Relaxed structures from a DFT study of the gas-phase ligand exchange Ta(CH3)2I3 + Al(CH3)3 → Ta(CH3)3I2 + Al(CH3)2I

They can include metastable forms and fragments. Learned potentials proposed many of the starting structures.

A free molecule (2 C, 6 H, 3 I and 1 Ta atoms, singlet), relaxed in ωB97X-D3(BJ):
12
pbc="F F F"
Ta 0.374 0.293 -0.471
C -0.802 -1.437 -0.932
H -1.312 -1.726 0.006
H -0.184 -2.284 -1.26
H -1.571 -1.227 -1.689
C 0.329 1.066 1.527
H 1.318 1.035 2.006
H -0.352 0.408 2.1
H -0.069 2.089 1.567
I -1.818 1.731 -0.923
I 1.833 1.44 -2.307
I 2.255 -1.387 0.375

A free molecule (3 C, 9 H, 2 I and 1 Ta atoms, singlet), relaxed in ωB97X-D3(BJ):
15
pbc="F F F"
Ta 0 -0.014 0.028
C 2.044 0.529 0.373
H 2.152 1.614 0.2
H 2.687 0.013 -0.361
H 2.398 0.294 1.386
C -1.556 1.415 0.388
H -1.788 2.047 -0.48
H -2.47 0.876 0.692
H -1.258 2.061 1.232
C -0.488 -1.949 -0.751
H 0.333 -2.295 -1.402
H -1.391 -1.857 -1.38
H -0.671 -2.705 0.025
I 0.282 0.841 -2.491
I -0.276 -0.869 2.54

The products' complex (1 Al, 5 C, 15 H, 3 I and 1 Ta atoms, singlet), relaxed in ωB97X-D3(BJ):
25
pbc="F F F"
Ta -1.595 -0.62 -0.402
C -1.746 0.286 1.537
H -0.891 0.698 2.082
H -2.478 1.096 1.35
H -2.239 -0.478 2.165
C -3.058 0.488 -1.523
H -2.748 1.493 -1.842
H -3.971 0.581 -0.909
H -3.327 -0.098 -2.419
I 0.131 1.663 -0.69
I -3.144 -2.722 -0.12
I 0.614 -1.936 1.132
Al 1.932 0.28 0.699
C 2.127 1.215 2.395
H 2.795 0.654 3.072
H 2.571 2.214 2.245
H 1.169 1.354 2.921
C -0.26 -1.279 -1.947
H -0.686 -0.781 -2.841
H -0.453 -2.363 -2.038
H 0.821 -1.108 -1.928
C 3.379 -0.102 -0.546
H 3.889 0.828 -0.853
H 3.034 -0.607 -1.462
H 4.133 -0.755 -0.075

The reactants' complex (1 Al, 5 C, 15 H, 3 I and 1 Ta atoms, singlet), relaxed in ωB97X-D3(BJ):
25
pbc="F F F"
Ta 1.684 0.345 -2.148
C -0.044 -0.893 -2.28
H -0.106 -1.443 -1.322
H 0.013 -1.621 -3.1
H -0.961 -0.295 -2.379
C 2.941 0.127 -0.444
H 3.928 -0.287 -0.69
H 2.419 -0.57 0.237
H 3.062 1.084 0.084
I 0.149 1.928 -0.548
I 2.08 2.293 -3.836
I 3.087 -1.489 -3.417
Al -1.252 0.21 1.313
C -1.551 1.67 2.593
H -0.609 2.094 2.98
H -2.137 2.499 2.16
H -2.119 1.304 3.468
C 0.151 -1.107 1.74
H 0.455 -1.754 0.899
H -0.234 -1.787 2.522
H 1.058 -0.637 2.157
C -2.754 -0.335 0.166
H -3.588 -0.681 0.804
H -3.15 0.505 -0.432
H -2.522 -1.16 -0.527
